Within MACE-MPA-0 (machine-learned potential), rhombohedral SnCoNa₂I₆ (space group R3) is found to have a shear modulus (VRH average) of 7.03 GPa, a modulus of elasticity (Hill average) of 18.68 GPa, an elastic stiffness c11 of 29.44 GPa, an elastic stiffness c12 of 13.68 GPa, an elastic stiffness c13 of 13.07 GPa and an elastic stiffness c33 of 25.34 GPa.